{"compound": "reaction Cu(hfac)2(g) + 2 [AlCl3]2(g) + 4 H2(g) → CuAl2(s) + 2 Al(hfac)Cl2(g) + 8 HCl(g)", "system": "hfac: hexafluoroacetylacetonate", "method": "optB88-vdW//rev-vdW-DF2", "remark": "this method missed its lab check, putting depositions too far uphill", "reaction energy (electronic) [eV]": 5.76, "reaction free energy at 200 °C with each gas at 1 bar [eV]": 3.54, "reaction free energy at 300 °C with each gas at 1 bar [eV]": 3.09, "reaction free energy at 400 °C with each gas at 1 bar [eV]": 2.64}
{"compound": "polar dissociation of an isolated Mo(CO)2(NO) molecule to Mo(CO)2⁺ and NO⁻ by electron impact", "method": "ωB97M-V//ωB97X-D3(BJ)", "remark": "not checked against measurements; unsure, as CCSD(T) disagrees", "0 K thermochemical limit for the reaction [eV]": 8.96}
{"compound": "bare CoSi2(111), ending in a Si-Co-Si trilayer", "system": "surface Co atom (bonded to 7 Si, and to Br of the adsorbate; 0.5 Å below the adsorbate-free surface's top heavy atom; one of 2 alike) beside reacted Br2 (split into 2 × Br (on Co and Si)), coverage 0.91 per nm²", "method": "r2SCAN on r2SCAN+rVV10 geometries", "remark": "other products may be lower", "Q_Bader of Co (ground state) [e]": -0.83, "Co Bader charge (core-hole state, incl. hole charge) [e]": -0.58, "range of initial-state Co 2p3/2 core-level shifts among like atoms (max − min) [eV]": 0.06}
{"compound": "a 6-atom Cu cluster on monolayer 1T-PtSe2", "system": "lowest form found, unreacted with the surface", "method": "GGA-PBEsol", "remark": "the same calculation in r2SCAN+rVV10 missed its lab check", "Eb = [n E_adatom/slab − E_cluster/slab − (n − 1) E_slab]/n [eV]": 0.64, "ΔE for detaching one adatom to infinite separation on the surface [eV]": 1.22, "formation energy per atom with respect to bulk metal [eV]": 1.27, "cluster binding energy per atom with respect to atoms in vacuum (> 0 if bound) [eV]": 2.80, "energy to split into supported clusters of 4 and 2 atoms [eV]": 1.94}
{"compound": "hexagonal VB2", "method": "rev-vdW-DF2", "ω_max (no LO–TO splitting) [cm⁻¹]": 942, "zero-point energy [eV per atom]": 0.099, "vibrational contribution to the molar entropy at 298 K, per mole of formula units [J/(mol K)]": 31.8}
{"compound": "amorphous mixed oxide of indium, gallium and zinc in the atomic proportions 1:3:6", "system": "O atom (bonded to 1 In and 2 Zn; 2.85 Å from the defect) at interstitial H (charge -1; as H on metal; nearest metals Zn at 1.7 Å, In at 1.8 Å, In at 2.7 Å, Zn at 3.3 Å and In at 3.4 Å)", "method": "r²SCAN", "remark": "not checked against measurements; a learned potential made the glass; usually not the lowest form at this charge; without the cell's charged background, about 0.2 eV higher per unit of positive charge; with the core hole its sign may differ", "initial-state oxygen 1s core-electron binding energy minus its mean value in the film without defects [eV]": -0.55, "initial-state O 1s core-level binding energy shift relative to the same atom in the defect-free structure [eV]": 0.06}
{"compound": "clean W(110) surface", "system": "reaction C4H10N* → C4H8 + NH2* at a full inhibitor layer of butylamine (bound by BuNH2 → C4H10N* + ½ H2; 6.1 per nm²), surface cell area 1.48 nm²", "method": "transition-state theory on rev-vdW-DF2//r2SCAN+rVV10", "remark": "r2SCAN+rVV10 missed its lab check on layers' densities and losses; the loss may only thin the layer; with estimated vibrations", "lg(r_net / s⁻¹) per site, competing pathways excluded, T = 150 °C": -7.3, "lg(r_net / s⁻¹) per site, competing pathways excluded, T = 250 °C": -3.4, "lg(r_net / s⁻¹) per site, competing pathways excluded, T = 350 °C": -0.8, "lg(r_net / s⁻¹) per site, competing pathways excluded, T = 450 °C": 1.1}
{"compound": "RuO adsorbed on Ru(0001) with an N precoverage of 5.9 nm⁻²", "system": "supercell area of 1.02 nm²", "method": "RPBE//rev-vdW-DF2", "remark": "the same calculation in rev-vdW-DF2 missed its lab check on clean surfaces", "formation energy relative to Ru(s), H2O(g) and H2(g) [eV]": 1.41, "change in adsorption energy relative to the clean surface (positive = weaker binding) [eV]": 0.20}
{"compound": "Mn in place of one Al atom in the top plane of the Al(111) surface", "method": "BEEF-vdW on rescaled rev-vdW-DF2 geometries", "remark": "the same calculation in rev-vdW-DF2 missed its lab check on pure metals", "formation energy of substitutional Mn with respect to an isolated Mn atom and elemental solid Al [eV]": -3.54, "seg. energy (ref. like site at depth 4.7 Å, negative favors this site) [eV]": 0.31}
{"compound": "gaseous AlH(AsH3)⁻", "system": "doublet, rearranged, anion of: (arsine)hydridoaluminium", "method": "ωB97X-D3(BJ)", "Hirshfeld atomic charge of Al [e]": -0.13, "Hirshfeld spin density on Al": 0.80}
{"compound": "Si(100)-(2×1), with one Cl on each dimer atom", "system": "surface Si atom (bonded to Cl and 2 Si, and to C of the adsorbate; 1.9 Å below the adsorbate-free surface's top heavy atom) beside reacted HCOOH (inserted into a surface Si-Si bond), coverage 0.85 per nm²", "method": "r2SCAN+rVV10", "remark": "other products may be lower", "d(Si–Cl) [angstrom]": 2.04, "smallest bond length d(Si–Si) [angstrom]": 2.33, "largest bonded Si–Si distance [angstrom]": 2.35, "r(Si_surf–C_ads) [angstrom]": 1.90}
{"compound": "ZnO (P63mc) with Lu on 6.25% of the Zn sites (2.6×10²¹ cm⁻³)", "system": "periodic array of neutral dopants, at the undoped r2SCAN lattice, no spin-orbit coupling", "method": "r²SCAN", "remark": "not checked against measurements", "rms electron–impurity matrix element times supercell volume at momentum transfer 0.60 Å⁻¹, 1.05 eV from the band edge [eV Å³]": 20}
{"compound": "AlH2(acac) adsorbed on Al/Rh-terminated RhAl(110)", "system": "acac: acetylacetonate", "method": "rev-vdW-DF2", "remark": "this method missed its lab check on binding energies", "harmonic ΔG_ads at 200 °C, 10 Pa [eV]": -1.83, "harmonic ΔG_ads at 300 °C, 10 Pa [eV]": -1.55, "harmonic ΔG_ads at 400 °C, 10 Pa [eV]": -1.28}
{"compound": "the gas-phase reaction BiH2(OSiMe3) → BiH + SiMe3(OH)", "method": "CCSD(T)//PBE0-D3(BJ)", "remark": "not checked against measurements; spin-orbit coupling is treated only roughly", "ΔH_298K for the reaction [kJ/mol]": 8.8}
{"compound": "Ga-doped wurtzite Al0.75Sc0.25N with Ga on 16.7% of cation sites", "system": "zero external stress, random alloy modelled by one Al28Sc12Ga8N48 SQS", "method": "r2SCAN+rVV10", "remark": "this method missed its lab check", "ε∞,⊥": 4.97, "electronic dielectric constant along [0001]": 5.18}
{"compound": "zinc-blende AlAs", "space_group": "F-43m", "system": "interstitial H, charge -1", "method": "r²SCAN", "d(H–As) for the 2nd–5th nearest As atoms [angstrom]": 2.91, "H–As stretching force constant for the 2nd to 5th nearest As atoms [eV/Å²]": 1.1, "d(H–As) for the 6th nearest As atom [angstrom]": 3.13, "H–As stretching force constant for the 6th nearest As atom [eV/Å²]": 0.4}
{"compound": "gaseous Cd(OH)", "system": "name: hydroxocadmium", "method": "ωB97M-V//ωB97X-D3(BJ)", "change in cation energy upon geometry optimization from the neutral structure [eV]": -0.07, "anion relaxation energy (E_relaxed − E_neutral geometry) [eV]": -0.10}
{"compound": "breakdown of CNH2 already adsorbed on Si-terminated NbSi2(10-12) into NH2* and adsorbed C", "method": "optB88-vdW//rev-vdW-DF2", "remark": "the same calculation in rev-vdW-DF2 missed its lab check; the surface itself rearranges", "intrinsic activation energy of the surface step, from the adsorbed reactant [eV]": 1.09}
{"compound": "Be2Zr", "space_group": "P6/mmm", "system": "at the r2SCAN equilibrium geometry", "method": "r2SCAN+SOC + Boltzmann transport with a constant mean free path", "remark": "the same calculation in r2SCAN missed its lab check; the lattice has imaginary phonons at 295 K in one or more functionals", "low-field ordinary Hall constant at 295 K for a field applied along the a direction (positive if hole-like) [×10⁻¹⁰ m³/C]": 0.487, "ordinary part of the weak-field Hall coefficient at 295 K for H//c (RH < 0 if electron-like) [×10⁻¹⁰ m³/C]": 3.36, "direction-averaged initial slope dρ_H/dB of the ordinary Hall resistivity at 295 K (negative if electron-like) [×10⁻¹⁰ m³/C]": 1.44}
{"compound": "adsorbed AlCl on Al-terminated Al3Ti(110)", "method": "RPBE//rev-vdW-DF2", "remark": "the same calculation in rev-vdW-DF2 missed its lab check on binding energies", "harmonic ΔG_ads at 200 °C, 10 Pa [eV]": -0.62, "harmonic ΔG_ads at 300 °C, 10 Pa [eV]": -0.39, "harmonic ΔG_ads at 400 °C, 10 Pa [eV]": -0.16}
{"compound": "amorphous InGaZnO4 (cooled at 270 K/ps)", "system": "Ga atom (bonded to 4 O; 3.45 Å from the defect) at interstitial H (charge -1; as a hydroxyl; nearest metals Zn at 2.4 Å, Zn at 2.4 Å, In at 2.5 Å, Ga at 2.6 Å and In at 2.6 Å)", "method": "HSE06 on r2SCAN geometries", "remark": "such values missed their lab check; a learned potential made the glass; metals trap two of the electrons, and in HSE06 such forms are almost never as stable as charge +1", "NQCC C_Q for Ga-71 [MHz]": 13.4}
{"compound": "OH-terminated amorphous SiO2 (4.1 OH nm⁻²)", "system": "reaction Ru(chd)(CO)3 → Ru(chd)(CO)2* + CO (Ru(chd)(CO)3 = tricarbonyl(1,3-cyclohexadiene)ruthenium) at a full inhibitor layer of (dimethylamino)trimethylsilane (bound by SiMe3(NMe2) + H* → SiC3H9* + C2H7N; 2.8 per nm²), less one molecule per cell,, 10 Pa gas pressure, 1.45 nm² cell", "method": "transition-state theory on rev-vdW-DF2//r2SCAN+rVV10", "remark": "not checked against measurements; a product has no bond to the surface, and might desorb; one patch of a glass that a learned potential made; the slab has a lower form; with estimated vibrations", "common logarithm of the rate coefficient for the reverse process (per second) at 250 °C": 11.4, "Ea,des of the gaseous product at 250 °C (Arrhenius) [eV]": 0.14, "log10 of the first-order rate constant for desorption of the gaseous product in s⁻¹ at 250 °C": 12.1}
{"compound": "interstitial O at the 180° domain wall on (010) in polar orthorhombic (Pca21) Hf0.5Zr0.5O2", "system": "opposite sign of tetragonal distortion in the two domains, no polar-layer offset, local Pbca structure, cations layered along [001], defect of charge -2 at fractional coordinates (0, 0, 0.5) of the paraelectric parent, wall area 53 Å² per defect", "method": "HSE06 on r2SCAN+rVV10 geometries", "remark": "not checked against measurements; the defect partly reverses its neighbours; the defect changes its form as the wall passes; uncorrected for its images' field, which can attract the wall", "abs(E_domain 1 − E_domain 2) of the defect [eV]": 0.001}
{"compound": "amorphous Si3N4 with 4.3 NH2 and 4.3 NH per nm²", "system": "reaction N-H* + Hf(NEtMe)4 → N-Hf(NEtMe)3* + HNEtMe (Hf(NEtMe)4 = tetrakis(ethylmethylamido)hafnium), 2.33 nm² cell", "method": "HSE06-D3(BJ)//r2SCAN+rVV10", "remark": "not checked against measurements; its edge-sharing tetrahedra may be unusually reactive; one patch of a glass that a learned potential made; the slab has a lower form", "ΔE_rxn (separated reactants → adsorbed products) [eV]": -1.42, "reaction energy between isolated reactants and isolated products [eV]": -0.92, "overall reaction energy, separated reactants to separated products (annealed surface) [eV]": -1.21, "energy cost of desorbing the volatile by-product [eV]": 0.50}